Simulation summary

[DFT (PBE)] TaMoSSe3 in P3m1, P substituting for S, 1 in 4: DOS near EF (about ±0.4 eV) = 0.372 states/eV per atom
[PBE0@PBE] H-LaBO3 in P21/m, (010) surface, 7.7 Å film (remark: doubtful): computed min. direct gap = 6.861 eV
[r²SCAN+D3(BJ)] NbMoSe₄ in P-6m2, no. 187, neutral point defect Mo_Nb, calculated in a cell of 24 atoms: DOS near EF (about ±0.4 eV) = 0.332 states/eV per atom
[DFT (LDA)] Sn2BiSb3Te8 in Pm, sheet, 1 layer (remark: doubtful): harmonic average of the effective mass of holes over crystal directions = 0.138 m_0
[DFT (PBE)] CoNiAl₅ (0 1 0) surface in Cm, no. 8, 5.6 Å thick film: work function Φ = 4.3 eV
[DFT (PBEsol)] Al₂Cu, thin (110)-oriented layer, t ≈ 12 Å, outermost Al atoms replaced with Pt: work function Φ = 4.9 eV
[vdW-DF-cx] CuGaSTe in R3m, neutral S interstitial, 28-atom cell: computed maximum bandgap in the neighbourhood of the Fermi energy = 0.255 eV, computed ε(lowest unoccupied) − ε(highest occupied) = 0.255 eV
[hybrid DFT (HSE06)] ordered In₀.₂₅Ga₀.₇₅Se, point defect Hg_In in a sheet, substitution level 1/4 (remark: doubtful): CBM depth below vacuum = 5.4 eV
[PET-OMat-S (machine-learned potential)] KNi₂S₂ in I4/mmm, no. 139: formation energy per atom = -0.6 eV atom⁻¹
[r²SCAN+rVV10] Hf2ZrSe6 in C2/m: computed maximum bandgap in the neighbourhood of the Fermi energy = 0.710 eV, computed ε(lowest unoccupied) − ε(highest occupied) = 0.710 eV
[GFN1-xTB (tight binding)] ordered Sn₀.₂₅Si₀.₇₅ in Cm, no. 8: bulk modulus B = 74 GPa
[DFT (PBEsol)] Ba₄F₄ICl₃ in I4mm, no. 107: electron band mass = 0.53 m_0
[DFT (r2SCAN)] titanium trialuminide in C2/m, no. 12, point defect Ta_Ti, substitution level 1/8: DOS near EF (about ±0.4 eV) = 0.331 states/eV per atom
[DFT (PBEsol)] nickel monosilicide (1 0 0) surface in Pmmn, no. 59, 10.4 Å thick film: DOS near EF (about ±0.2 eV) = 0.359 states/eV per atom
[DFT (r2SCAN)] CGe₄Si₇ in Cm, no. 8, neutral point defect Geᵢ, calculated in a cell of 36 atoms: DOS near EF (about ±0.4 eV) = 0.061 states/eV per atom
[DFT (PBEsol)] Ti3Cr2N5 in C2/m, (100) surface, 12.6 Å film: net spin moment = 0.4 μB per atom